Calculated properties

We ran rev-vdW-DF2 on the band of the Si-O stretch of OH bonded to Si (mixed with the bend of OH bonded to Si; motion of the slab's own bonds; 7 modes per cell) at the reacting site before the step O-SiMe3* + Al2Me6 → O-Al2Me5* + SiMe4 (earlier: SiMe3(NMe2) binds at O-H and loses NMe2 as HNMe2) on SiO2(101) (α-cristobalite, 4.9 single silanols/nm²) (in-plane cell area of 1.6 nm²) and found that its average length of the bonds undergoing the stretching vibration is 1.645 Å.